Calculated properties

Cu3Mo13 in Amm2, +2.25% shear strain between [100] and [001] by optPBE-vdW → theoretical band gap Eg 0.0 eV
O6 Si2 Sn1 in C222, C222 chemical order, 67% hetero-pairs by PBEsol+D3(BJ) → theoretical band gap Eg 3.3 eV
Co1 Ge3 Ni3 Zr2 in Amm2, +2% equibiaxial strain in (001), other strain components zero by DFT (PBEsol) → theoretical band gap Eg 0.0 eV
O6 Te2 Zr1 in P-3m1 by DD-RSH-CAM → theoretical band gap Eg 5.8 eV
ordered WS0.75Se1.25 in Pm, +1.6% equibiaxial strain in (001), other strain components zero by MS2 → theoretical band gap Eg 0.8 eV
As2 Ge1 Pb1 in I-42d, under 3 GPa pressure by DFT (LDA) → theoretical band gap Eg 0.0 eV
B1 Br1 Cl1 I1 in P2_1/m, biaxially strained by -0.5% in the (010) plane by rev-vdW-DF2 → theoretical band gap Eg 3.1 eV
Ge1 Pd1 Ti1 in Pnma, biaxially strained by -1% in the (100) plane by DFT (PBEsol) → theoretical band gap Eg 0.0 eV
Nb1 S4 Sn1 in Pmmn by r2SCAN-L → theoretical band gap Eg 0.0 eV
Co5 Fe7 Ni1 Pt1 in P4mm, under 20 GPa pressure by OFR2 → theoretical band gap Eg 0.0 eV
C2H18ZnN2O12S2 in P-1, under 1 GPa pressure by r2SCAN+D3(BJ) → theoretical band gap Eg 6.0 eV
Ag1 As1 Li2 Te4 in I-42m, at the lattice parameters of AgCu2AsTe4 by hybrid DFT (HSE06) → theoretical band gap Eg 0.9 eV
GeBi4S7 in Cm by r2SCANh → theoretical band gap Eg 1.4 eV
Sb2Ga2P3As in P3m1 by hybrid DFT (HSE06) → theoretical band gap Eg 0.0 eV
Au6 Ti1 Y1 in P1, P1 chemical order, 50% hetero-pairs by DFT (PBEsol) → theoretical band gap Eg 0.0 eV
CH4N2Se in Pmc2_1 by PBE0 → theoretical band gap Eg 4.8 eV
Cu1 Ru1 Sr2 Zn6 in C2/m, biaxially strained by +2% in the (001) plane by hybrid DFT (HSE06) → theoretical band gap Eg 0.0 eV
C50H60N4S2 in P-1, at 4 GPa by DFT (LDA) → theoretical band gap Eg 0.6 eV
TaW3Cu2 in Cmmm, +3% uniaxial strain along [010], other dimensions held by HISS → theoretical band gap Eg 0.0 eV
ordered Cd2Sn0.5Si0.5O4 in P3m1 by hybrid DFT (HSE06) → theoretical band gap Eg 2.3 eV
C16H24I4CuN2 in C2 by TPSSh → theoretical band gap Eg 1.2 eV
B1 Pt1 in Cmcm by hybrid DFT (HSE06) → theoretical band gap Eg 0.0 eV
In3 Rh2 Ru1 in P4/mmm by DFT (LDA) → theoretical band gap Eg 0.0 eV
Pt3 Re1 Si4 Y2 in P-4m2, biaxially strained by +1.5% in the (001) plane by HISS → theoretical band gap Eg 0.0 eV